DFT results

AuVTi₂N [P4/mmm] by r2SCAN → density of states at the Fermi level 0.49 per eV per atom
orthorhombic AlKO₂ by r2SCAN → K 3p orbital occupancy per atom 5.9, occupied K 3p band center relative to the valence band maximum -12.02 eV, Al 3p orbital occupancy per atom 0.7, occupied Al 3p band center relative to the valence band maximum -2.65 eV, O 2p orbital occupancy per atom 5.3, occupied O 2p band center relative to the valence band maximum -1.68 eV
UP₄S₁₂ [I4₁/a] by r2SCAN+rVV10 → saturation magnetization 0.057 T
GaZr₆Sb₂ [P-62m] by r2SCAN → G 62.6 GPa, modulus of elasticity in tension 160 GPa, Poisson coefficient 0.27, ρ 7.21 g/cc, bulk modulus 116 GPa, universal elastic anisotropy index 0.14
Dy₄Sb₃ [I-43d] by r2SCAN+rVV10 → G 35.8 GPa, modulus of elasticity in tension 92.6 GPa, Poisson coefficient 0.30, ρ 8.91 g/cc, bulk modulus 75.5 GPa, universal elastic anisotropy index 0.25
Ca6RuGa2 [P-62m] by r2SCAN → Ca 3d projected DOS at the Fermi level (states/eV per Ca atom) 0.30, Ru 4d projected DOS at the Fermi level (states/eV per Ru atom) 0.27, Ga 4s projected DOS at the Fermi level (states/eV per Ga atom) 0.030, Ga 4p projected DOS at the Fermi level (states/eV per Ga atom) 1.13
In₄IrEu [Cmcm] by r2SCAN → average QTAIM charge of Eu 1.30 e, average QTAIM charge of Ir -1.48 e, average QTAIM charge of In 0.05 e
Tc₂La₂O₉ [P-1] by r2SCAN → effective mass of holes at 5° to the b-axis 2.4 m0, hole mass along the a-axis 29 m0
Zr₂CBi [R-3m] by r2SCAN → λ_dip (reflectance) 410 nm, reflectance at the dip 39 %
GaCuMg [Pnma] by r2SCAN → Im ε_inter at ħω = 0.5 eV 74, Im ε_inter at ħω = 0.75 eV 71, Im ε_inter at ħω = 1 eV 58, Im ε_inter at ħω = 1.25 eV 40, Im ε_inter at ħω = 1.5 eV 32, Im ε_inter at ħω = 2 eV 24
RuCuI₆ [C2/m] by r2SCAN+U+rVV10 → atomic volume 32.2 Å3/atom
CoFe₃Zr₂ [R-3m] by r2SCAN → Im ε_inter at ħω = 0.5 eV 52, Im ε_inter at ħω = 0.75 eV 34, Im ε_inter at ħω = 1 eV 32, Im ε_inter at ħω = 1.25 eV 36, Im ε_inter at ħω = 1.5 eV 36, Im ε_inter at ħω = 2 eV 25
ZrCrAl4 [Pmma] by r2SCAN → principal EFG component V_zz at the Zr site 5.73 ×10²¹ V/m², electric field gradient asymmetry η at the zirconium nucleus 0.93, Zr quadrupolar coupling magnitude 24.4 MHz, highest Zr NQR frequency 6.52 MHz, principal EFG component V_zz at the Cr site 0.36 ×10²¹ V/m², electric field gradient asymmetry η at the chromium nucleus 0.62
NbInBa₂O₆ [P4/mmm] by r2SCAN → atomic volume 14.4 Å3/atom
Ga₈CoTb₂ [P4/mmm] by r2SCAN → formation energy from the elements -0.50 eV/atom
AlZnMg₂ [Pmmm] by r2SCAN → unscreened plasma frequency 8.54 eV, v_F,rms 12.3 ×10⁵ m/s, λ × ρ_0 8.62 ×10⁻¹⁶ Ω m², minimum plasma frequency 8.24 eV, plasma frequency along the direction where it is highest 8.71 eV, product of bulk resistivity and mean free path (ρ_0λ) along the optimal axis 8.24 ×10⁻¹⁶ Ω m²
ThTl₄Se₄ [C2/m] by r2SCAN+rVV10 → energy separation between the two highest valence bands 0.11 eV
schmitterite (UTeO₅) by r2SCAN+rVV10 → G 31.3 GPa, modulus of elasticity in tension 76.1 GPa, Poisson coefficient 0.22, ρ 7.13 g/cc, bulk modulus 36.6 GPa, universal elastic anisotropy index 3.3; vs expt.: density 6.916 g/cm³ (schmitterite, X-ray density from cell)
C₂₂H₁₈CuN₂O₁₈Yb₂ [P-1] by r2SCAN+rVV10 → single-crystal elastic constant C11 36.9 GPa, single-crystal elastic constant C12 13.1 GPa, single-crystal elastic constant C13 22.8 GPa, single-crystal elastic constant C22 32.2 GPa, single-crystal elastic constant C23 13.6 GPa, single-crystal elastic constant C33 40.6 GPa
SnNi₂Tb₂ [Immm] by r2SCAN → density of states at the Fermi level 0.63 per eV per atom
CrEuF₆ [Fm-3m] by r2SCAN+U → magnetic moment 1.12 μB/atom
defect chalcopyrite Al₂CdTe₄ by r2SCAN shifted to the HSE06 gap with spin–orbit coupling → long-wavelength refractive index 2.68, ε_∞ 7.20, real refractive index (589 nm) 2.97, Δn(λ → ∞) 0.010, birefringence at 589 nm 0.010, direct absorption onset at α = 1 μm⁻¹ 2.41 eV
NiCuTeO₆ [P4₂nm] by r2SCAN+U → Pugh's ductility index (B/G) 2.21, speed of longitudinal sound waves 6.94 km s⁻¹, shear wave velocity 3.69 km s⁻¹, v_m 4.12 km s⁻¹, Debye temp. 566 K, κ_L,min 1.7 W m-1 K-1
BaIr2Ga9 [P6/mmm] by r2SCAN → real part of the dielectric constant at a wavelength of 633 nm 8.6, Im(ε) at 633 nm 41